First-principles data

[BEEF-vdW] monoclinic Fe3Au5 (space group P2/m, no. 10) (remark: not the ground state): electronic density of states near the Fermi level (within about 0.4 eV) = 1.000 states/eV per atom, maximum site-projected spin moment = 2.938 Bohr magnetons
[MACE-MPA-0 (machine-learned potential)] tetragonal NiIn2S4 (space group I-4, no. 82): second-order elastic constant C44 = 19.29 GPa, isotropic Poisson ratio (VRH) = 0.301
[BLYP] orthorhombic CaPb2Te3 (space group Immm, no. 71), +1% uniaxial strain along [010], other dimensions held: calculated direct gap E_g,dir = 1.487 eV
[LAK] Hf2O (space group P-3m1): volume per atom = 15.7 Å³ per atom